Simulation summary

Q: What does HSE06 on r2SCAN geometries give for an O atom (bonded to 2 Ga and 1 Zn; 2.58 Å from the defect) at an O vacancy (charge 0; the missing O was bonded to 2 Ga and 1 Zn; nearest metals Ga at 1.5 Å, Ga at 1.8 Å, Zn at 2.7 Å, Ga at 3.4 Å and Zn at 3.5 Å) in amorphous InGaZnO_x (In/Ga/Zn molar ratio 1/3/2) (remark: such values missed their lab check; a learned potential made the glass)?
A: The quadrupole coupling C_Q of ¹⁷O is 4.93 MHz.

Q: What does DFT-r2SCAN give for an O atom (bonded to 3 In and 1 Ga at 2.03 to 2.26 Å) in amorphous In-Ga oxide (In:Ga = 1:2) (defect-free, quenched sample 2) (remark: such values missed their lab check; a learned potential made the glass)?
A: The quadrupole coupling C_Q of ¹⁷O is 2.16 MHz and the field-gradient asymmetry η is 0.65.

Q: What does LAK on r2SCAN geometries give for an O atom (bonded to 2 In and 1 Zn; 3.89 Å from the defect) at interstitial H (charge +1; as a hydroxyl; nearest metals In at 2.5 Å, In at 2.6 Å, In at 2.7 Å, Zn at 2.9 Å and Ga at 3.2 Å) in low-density a-InGaZnO4 (ρ = 4.75 g/cm³) (remark: such values missed their lab check; a learned potential made the glass)?
A: The quadrupole coupling C_Q of ¹⁷O is 4.23 MHz.

Q: What does DFT-r2SCAN give for an O atom (bonded to 3 In and 1 Zn; 2.94 Å from the defect) at interstitial H (charge -1; as a hydroxyl; nearest metals Zn at 2.3 Å, Zn at 2.4 Å, In at 2.5 Å, In at 2.7 Å and In at 3.3 Å) in amorphous InGaZnO_x (In/Ga/Zn molar ratio 2/1/2) (remark: such values missed their lab check; a learned potential made the glass; metals trap two of the electrons, and in HSE06 such forms are almost never as stable as charge +1; includes a lasting rearrangement of the glass)?
A: The quadrupole coupling C_Q of ¹⁷O is 1.54 MHz and the field-gradient asymmetry η is 0.63.

Task: estimate the LAK on r2SCAN geometries result for an O atom (bonded to 1 In and 2 Zn; 3.16 Å from the defect) at interstitial H (charge -1; as a hydroxyl; nearest metals Zn at 2.5 Å, In at 2.6 Å, In at 2.6 Å, Ga at 2.7 Å and Zn at 2.9 Å) in amorphous InGaZnO_x (In/Ga/Zn molar ratio 5/1/6) (remark: such values missed their lab check; a learned potential made the glass; it may ionize in a larger cell; metals trap two of the electrons, and in HSE06 such forms are almost never as stable as charge +1).
Answer: quadrupole coupling C_Q of ¹⁷O 4.93 MHz

Q: What does DFT-r2SCAN give for an O atom (bonded to 2 In and 2 Zn; 3.70 Å from the defect) at interstitial H (charge +1; as a hydroxyl; nearest metals Zn at 2.4 Å, Ga at 2.5 Å, In at 2.7 Å, Zn at 2.8 Å and Ga at 3.1 Å) in amorphous InGaZnO_x (In/Ga/Zn molar ratio 2/1/1) (remark: such values missed their lab check; a learned potential made the glass; the sign means little, as η is near 1)?
A: The quadrupole coupling C_Q of ¹⁷O is 2.64 MHz and the field-gradient asymmetry η is 1.

Q: What does DFT-r2SCAN give for an O atom (bonded to 1 In, 1 Ga and 1 Zn at 1.81 to 2.08 Å) in amorphous InGaZnO_x (In/Ga/Zn molar ratio 3/2/1) (defect-free, quenched sample 1) (remark: such values missed their lab check; a learned potential made the glass)?
A: The quadrupole coupling C_Q of ¹⁷O is 4.08 MHz and the field-gradient asymmetry η is 0.88.

Q: What does LAK on r2SCAN geometries give for an O atom (bonded to 2 In and 1 Ga at 1.88 to 2.19 Å) in non-crystalline In-Ga oxide of metal composition In:Ga = 1:1 (defect-free, quenched sample 2) (remark: such values missed their lab check; a learned potential made the glass)?
A: The quadrupole coupling C_Q of ¹⁷O is 5.20 MHz.